Simulation summary

Crystal & Symmetry & Theory & Remark & Enthalpy of formation [eV atom⁻¹] & lab value \\
\hline
InGa3Al2N6 & Cm & DFT (LDA) & - & -0.98 & - \\
Pd2PSb2I & P21 & DFT-PBEsol & - & -0.28 & - \\
Hf₂Sn₂PtS₁₀ (hafnium tin platinum sulfide) & P3m1 & SevenNet-0 (machine-learned potential) & doubtful: it includes the strain energy of another functional's geometry & -0.84 & - \\
TiTaAgCu₂ intermetallic & I4mm & MACE-MPA-0 (machine-learned potential) & - & 0.08 & - \\
ordered Si₀.₅Ge₀.₅ & P-3m1 & revPBE & - & 0.04 & - \\
Ti₂Pd₃AlI₂ (titanium palladium aluminum iodide) & I-4m2 & PBE+D3(BJ) & - & -0.56 & - \\
MgSnO₂ (magnesium tin oxide) & P4mm & PBE+D3(BJ) & - & -1.81 & - \\
ordered Na₀.₅Li₀.₅GaTe₂ & P-42₁m & WC & doubtful: it includes the strain energy of another functional's geometry & -0.43 & - \\
FeCoPt₆ intermetallic & P4mm & DFT-PBEsol & - & -0.11 & - \\
LiBiZr₂O₆ (lithium bismuth zirconium oxide) & R3 & DFT-PBEsol & - & -2.70 & - \\
cubic LaAlO3 & Pm-3m & DFT (LDA) & - & -3.70 & LaAlO3 (perovskite, R-3c): formation enthalpy -1801.6 kJ/mol, or -3.7345 eV/atom (298 K) \\
Na3LiI4 & R-3m & DFT-PBEsol & doubtful: it includes the strain energy of another functional's geometry & -1.39 & - \\